formula  space group  case  method  remark  binding energy (> 0 is attractive) for Sr_Hf^{×} + F_i^{×} → (Sr_Hf–F_i)^{×} [eV]
monoclinic HfO2  P2_1/c, no. 14  F in an interstitial position complexed with a substitutional Sr impurity at the Hf site  HSE06  Sr_Hf–F_i(0) can rearrange into a lower defect; the host may rearrange around Sr_Hf–F_i(0); Sr_Hf–F_i can rearrange into a lower defect; the host may rearrange around Sr_Hf(0); the host may rearrange around F_i(0); F_i can rearrange into a lower defect  1.80